Computed values

HSEsol predicts that a (0 0 1)-oriented surface of palladium arsenide Pd₄As (P4̄2₁c, no. 114) (8.5 Å film) has a workfunction of 4.8 eV.
HSE06 gives a (0 0 1)-oriented surface of yttrium gallium fluoride YGaF₆ (Fm3̄m, no. 225) (4.1 Å film) a computed minimum vertical band gap of 6.394 eV.
r2SCAN+D3(BJ) predicts that Sc5Bi3O4S8 (Imm2) has an average volume per atom of 19 Å^3/atom.
HSE06 predicts that a (112̄0)-oriented surface of Cd₂HgSSe₂ (P3m1, no. 156) (4.3 Å film) has an ionization potential of 6.2 eV.
SevenNet-0 (machine-learned potential) gives the Ru-Cu-Al compound Ru₄CuAl₅ (P4/m, no. 83) a bulk modulus B of 162 GPa.
LDA predicts that a (0001)-oriented surface of alpha-quartz silicon dioxide (P3₂21, no. 154) (5.5 Å film) has an ionization potential of 8.3 eV. In the lab, SiO2 (amorphous) shows an ionisation energy of 9.4 eV.
HSE06 gives a (101̄0)-oriented surface of Ti-Cu-Al compound TiCu₃Al₂ (P6₃/mmc, no. 194) (3.5 Å film) (remark: doubtful: it includes the strain energy of another functional's geometry) an E_surf of 1.8 J/m2.
LC-ωPBE predicts that the strontium zirconium oxide Sr₂Zr₃O₈ (C2/m, no. 12) has a bulk modulus B of 118 GPa.
rVV10 gives a two-dimensional crystal of silicon monotelluride (SiTe) (Cmc2₁, no. 36) (3 layers) an ionization potential of 4.6 eV.
PBEsol gives SrCuSi2 (P21/m) an average volume per atom of 19 Å^3/atom.
HSE06 gives a slab model of the (110) surface of scandium gallium oxide Sc₃GaO (about 13 Å thick (on the ordered crystal's own axes)) a DOS within ~0.2 eV of EF of 0.488 states/eV per atom.
MACE-MPA-0 (machine-learned potential) predicts that Ni6GaAl5 (Cmmm) (remark: without LO-TO splitting) has a highest-frequency Γ mode without LO–TO splitting of 343 cm⁻¹.